According to r2SCAN, cubic Ir1 Mg1 Ni1 Sc1(110) surface [F-43m, No. 216] (film thickness 4.4 Å) has a density of states within about 0.2 eV of the Fermi level of 0.420 states/eV per atom.

At the HSE06 level, the (001) surface of BaTiO3 [P21/m] (6.3 Å film) shows a mean distance to the nearest neighbour of 1.975 Å, a distance between the film's outermost nuclei of 4.137 Å and a shortest distance between two atoms of 1.715 Å.

According to PBEsol, Sc5Co4Cu [P4/mmm] has a volume of 14.9 Å³/atom.

At the optB88-vdW level, a (001) film of ScPdIn2 (about 11 Å thick (on the ordered crystal's own axes), with Mg for the outermost In) shows a work function of 2.90 eV.

According to r2SCAN+D3(BJ)-ATM, Zr4Au4AlGa3 [P-43m] has a theoretical band gap of 0.84 eV.

At the GAM level, oxygen-site hydrogen in cubic Al1 Nb1 O6 Sr2 [Fm-3m, No. 225] (sublattice concentration 1/24) shows a theoretical widest gap near the Fermi level of 2.956 eV and a theoretical gap between filled and empty levels of 0.000 eV.

At the r2SCAN level, monoclinic ordered In0.8Al0.2N(010) surface [Cm, No. 8] (film thickness 6.9 Å) shows an ionization potential of 5.34 eV.

According to r2SCAN+SOC, a neutral gallium-on-yttrium antisite in trigonal Ga2 Sr1 Y1 Zn2 [P-3m1, No. 164] (pure-element reservoirs, 24-atom supercell) has a formation energy of 2.81 eV.

At the MACE-MPA-0+D3(BJ) (machine-learned potential) level, monoclinic Ca1 I6 Th1 [C2/m, No. 12] shows a bulk modulus of 14 GPa.

At the PBEsol level, the (0001) surface of Li3As [P63/mmc] (11.7 Å film) shows a surface energy of 0.48 J/m2.

At the HISS level, a neutral Al-on-Ga antisite in a sheet of GaAlSe3 (60-atom cell) shows an ionization potential of 7.10 eV.

According to r2SCAN+SOC, orthorhombic Al5 Sr1 Zn2(010) surface [Immm, No. 71] (film thickness 7.3 Å) has a work function of 3.90 eV.